Computed values

tetragonal Au4Cr (space group I4/m), evaluated at temperature T = 300 K by r²SCAN => median mean free path Λ of thermal energy carriers 11 nm, median group velocity vg of the heat carriers 1.5 km/s, median phonon lifetime (heat-carrying modes) 5.9 ps